crystal & case & theory & remark & D(0 K) [eV] \\
\hline
gas-phase dissociation Hf(NiPr2)(OMe)3⁻ → Hf(OMe)3 + NiPr2⁻ & - & ωB97M-V//ωB97X-D3(BJ) & not checked against measurements; the ion is at best metastable & 2.55 \\
the gas-phase dissociation Sb(NMe2)2⁺ → Sb(NMe2) + NMe2⁺ (rearranged) & - & ωB97M-V//ωB97X-D3(BJ) & not checked against measurements; a ground state's spin is unsure & 1.76 \\
the gas-phase dissociation Ge(dmae)2⁻ (rearranged) → Ge(dmae)⁻ (rearranged) + dmae & dmae: 2-dimethylaminoethoxo & ωB97M-V//ωB97X-D3(BJ) & not checked against measurements; the ion is at best metastable & 3.40 \\
gas-phase dissociation WCl5(py)⁺ → WCl5⁺ + pyridine & py: pyridine & ωB97M-V//ωB97X-D3(BJ) & not checked against measurements; far from the other functionals & 2.07 \\
the gas-phase dissociation TeMe(NHtBu)⁺ → TeMe + NHtBu⁺ (rearranged) & - & ωB97M-V//ωB97X-D3(BJ) & not checked against measurements; the ion is at best metastable & -0.26 \\
the gas-phase dissociation TeCl(OtBu)⁺ → Te(OtBu) + Cl⁺ & - & ωB97M-V//ωB97X-D3(BJ) & not checked against measurements & 7.63 \\
gas-phase dissociation Ge(hmds)(OH)⁻ → Ge(OH)⁻ + hmds & hmds: bis(trimethylsilyl)amido & ωB97M-V//ωB97X-D3(BJ) & not checked against measurements & 3.81 \\
gas-phase dissociation SiH2(SMe)⁺ → SiH2 + SMe⁺ (rearranged) & - & ωB97M-V//ωB97X-D3(BJ) & not checked against measurements & 3.60 \\
gas-phase dissociation MoO2(NH2)(iPr-amd)⁻ → MoO2(NH2)⁻ + iPr-amd & iPr-amd: N,N'-diisopropylacetamidinato & ωB97M-V//ωB97X-D3(BJ) & not checked against measurements & 3.12 \\
gas-phase dissociation MnCp(CO)(PH3)⁺ → MnCp(CO)⁺ + PH3 & - & ωB97M-V//ωB97X-D3(BJ) & not checked against measurements; a ground state's spin is unsure & 0.90 \\
gas-phase dissociation Nb(O)Et3⁺ (rearranged) → NbEt3⁺ + O & - & ωB97M-V//ωB97X-D3(BJ) & not checked against measurements & 5.30 \\
gas-phase dissociation Cu(dmae)2⁺ → Cu(dmae)⁺ + dmae & dmae: 2-dimethylaminoethoxo & ωB97M-V//ωB97X-D3(BJ) & not checked against measurements & 3.97 \\